| Formula | System | Theory | Remark | ¹⁷O quadrupolar coupling constant C_Q [MHz] | Asymmetry parameter η of the electric field gradient tensor |
|---|---|---|---|---|---|
| amorphous InGaZnO<sub>4</sub> | O atom (bonded to 1 In, 1 Ga and 2 Zn; 3.35 Å from the defect) at an O vacancy (charge +2; the missing O was bonded to 1 In and 2 Ga; nearest metals In at 2.1 Å, Ga at 2.6 Å, Ga at 2.7 Å, Ga at 2.8 Å and Zn at 3.0 Å) | r²SCAN | such values missed their lab check; a learned potential made the glass; includes a lasting rearrangement of the glass | -3.04 | 0.20 |